| formula | symmetry | functional | longitudinal speed of sound in a polycrystal [km/s] | transverse speed of sound in a polycrystal [km/s] | elastic Debye temperature [K] |
|---|---|---|---|---|---|
| ReCu4In | F-43m | PET-OMat-S (machine-learned potential) | 4.393 | 2.017 | 283.0 |
| cubic AgCuScY | F-43m | PET-OMat-S (machine-learned potential) | 4.045 | 1.845 | 225.3 |
| cubic La4O3Se | Pm-3m | DFT (r2SCAN) | 5.103 | 2.865 | 347.0 |
| cubic O4PbZn2 | Fd-3m | DFT (PBEsol) | 5.051 | 2.181 | 319.2 |
| Sc4BiAs2Te | Cmmm | DFT (PBEsol) | 4.814 | 2.780 | 325.0 |
| orthorhombic ordered Nb3Mo0.5W1.5 | Amm2 | DFT (PBEsol) | 5.201 | 2.445 | 321.0 |
| cubic MgNSr3 | Pm-3m | PET-MAD-S 1.6 (machine-learned potential) | 4.476 | 2.626 | 277.7 |
| orthorhombic AsBi3Pd4Zr3 | I222 | DFT (PBEsol) | 4.110 | 2.025 | 238.9 |
| cubic CdNaP | F-43m | DFT (PBEsol) | 4.552 | 2.615 | 312.6 |
| cubic Ru3V | Pm-3m | MACE-MPA-0 (machine-learned potential) | 6.221 | 3.250 | 451.3 |
| cubic ordered Zr3In0.5Al0.5 | Pm-3 | SevenNet-l3i5 (machine-learned potential) | 4.181 | 1.817 | 218.8 |
| monoclinic Ag2Ca4IrRh3 | Cm | DFT (PBEsol) | 4.280 | 2.127 | 259.3 |
| monoclinic AlFe2Pt2 | C2/m | DFT (PBEsol) | 4.685 | 2.194 | 309.9 |
| triclinic ordered In0.5Ga0.25Al0.25Sb0.75As0.25 | P1 | DFT (PBEsol) | 3.991 | 2.213 | 236.6 |
| monoclinic ordered ZnTe0.5Se0.5 | Cm | hybrid DFT (HSE06) | 3.313 | 1.481 | 158.5 |
| tetragonal aluminum niobate (AlNbO4) | I41md | DFT (r2SCAN) | 8.887 | 4.935 | 752.1 |